DFT results

crystal, symmetry, system, method, remark, result
Ga₃Mn₂Ti, "Cmmm, #65", "(100) surface plane, 3.8 Å thick film", PBEsol+DMFT, -, largest lasting moment of a d shell in the paramagnet 2.700 μB; largest instantaneous moment of a d shell 3.107 μB
CaMg₅Se₆, "C2/m, #12", "neutral selenium self-interstitial (Seᵢ), 36-site supercell, all Δμ = 0 relative to the elemental phases", HSE06, doubtful: it includes the strain energy of another functional's geometry, formation energy 1.86 eV
F₆K₃La, "C2/m, #12", "(010) surface plane, 13.3 Å thick film", r²SCAN, -, surface energy 0.25 J/m²
Si₄Sr₅, "C2/m, #12", "(010) surface plane, 9.6 Å thick film", HSE06, -, density of states within about 0.2 eV of the Fermi level 0.413 states/eV per atom
Cd₂KNaSb₂, "P3̄m1, #164", -, HSE06, -, formation energy -0.43 eV per atom
Ag5Al, Pmmn, "neutral Ag vacancy (site 2 of 3), 24-atom cell", HSE06, -, density of states within about 0.4 eV of the Fermi level 0.258 states/eV per atom
cadmium cyanamide, "R3̄m, #166", "germanium-for-cadmium substitution (Ge_Cd), sublattice concentration 1/16", HSE06, -, lattice constant a 3.571 Å; lattice constant c 14.50 Å; mean distance from the doped site to its 6 nearest neighbours 2.400 Å; change in volume per atom 0.121 %
Br₆Cs₂MnSr, "P3̄m1, #164", "(101̄0) surface plane, 6.7 Å thick film", SOGGA, -, magnetic moment 0.50 μB per atom
scandium vanadate, "Cmcm, #63", -, r²SCAN, -, onset of strong absorption (10 per μm) 4.010 eV; reflectance at 589 nm 15.07 %; refractive index at 589 nm 2.269; extinction coefficient at 589 nm 0.000; refractive index at 193 nm 2.153; extinction coefficient at 193 nm 1.173
Ni₄Ru, "I4/m, #87", -, PET-OMat-S (machine-learned potential), -, bulk modulus 199 GPa
AlGa₃La, "I4mm, #107", -, r²SCAN+SOC, -, density of states within about 0.4 eV of the Fermi level 0.361 states/eV per atom
Y2BiCu3O6, C2/m, -, mBEEF, -, calculated band gap 2.68 eV
GeHfO₈Sn₂, "Cmmm, #65", "(100) surface plane, 9.9 Å thick film", LAK, -, calculated band gap 1.87 eV
BCu₂Pd₆, "Fm3̄m, #225", "nickel-for-palladium substitution (Ni_Pd), sublattice concentration 1/24", PBEsol, -, substitution energy 0.41 eV
CrRh₃, "Pm3̄m, #221", "(111) surface plane, 4.3 Å thick film", r²SCAN, doubtful, surface energy 2.16 J/m²
GeRh₂SiSr₂, "P4mm, #99", -, PBEsol+SOC, -, density of states within about 0.4 eV of the Fermi level 0.522 states/eV per atom
Al₂AsGa₄Sb₅, "P1, #1", "neutral antimony vacancy (V_Sb) (site 5 of 5), 36-site supercell, all Δμ = 0 relative to the elemental phases", r²SCAN, -, formation energy 3.25 eV
HfOZnZr₂, "Cmc2₁, #36", -, HSE06, -, volume 16.7 Å³ per atom
HfRuPdGa, I-4m2, "(100) surface, 6.3 Å film", optB88-vdW, doubtful: it includes the strain energy of another functional's geometry, surface energy 2.01 J/m²
ScRu2CoGa4, R-3m, "(11-20) surface, 8.5 Å film", r²SCAN, -, calculated band gap 0.00 eV
Co₆FePd, "P3m1, #156", -, r²SCAN, without LO-TO splitting, highest zone-center phonon 320 cm⁻¹
ordered Mg₀.₅Hg₀.₅S, "Cm, #8", "(010) surface plane, 6.2 Å thick film", r²SCAN, -, ionization energy 6.10 eV
Al₅Ga₂InN₈, "P4̄m2, #115", -, DSH, -, calculated widest gap near the Fermi level 4.374 eV; calculated gap between filled and empty levels 4.374 eV
Bi₂SbScSe₆, "Cm, #8", "sheet, 1-layer", HISS, doubtful, electron affinity 4.72 eV
CaGaIn₆, "P4/mmm, #123", "neutral interstitial boron atom (Bᵢ), cell size N_atoms = 32", r²SCAN, -, density of states within about 0.4 eV of the Fermi level 0.419 states/eV per atom
Th3P4-type La₃Se₄, -, -, OFR2, -, density of states within about 0.4 eV of the Fermi level 0.749 states/eV per atom
Ca₂LaNbO₆, "R3, #146", "phosphorus-for-oxygen substitution (P_O) (next to 2 Ca, 1 La and 1 Nb), sublattice concentration 1/18", PBEsol, -, substitution energy 6.28 eV
As₂Cu₂Li₃Na, "Pm, #6", -, PET-MAD-S 1.6 (machine-learned potential), -, bulk modulus 38 GPa
Al₂CuPt, "Fm3̄m, #225", "neutral platinum-on-copper antisite defect (Pt_Cu), cell size N_atoms = 32", TM, -, density of states within about 0.4 eV of the Fermi level 0.228 states/eV per atom
La₂Rh₂Zn, -, "(001) film, ~12 Å thick, indexed on the ordered crystal's axes, outermost Rh replaced by Co", HSE06, -, work function 3.20 eV
AlBiCa₂O₆, "P2₁/c, #14", "(010) surface plane, 8.4 Å thick film", PBEsol, -, surface energy 1.29 J/m²
Ta₈Zn, "I4/mmm, #139", -, PBEsol, without LO-TO splitting, highest zone-center phonon 181 cm⁻¹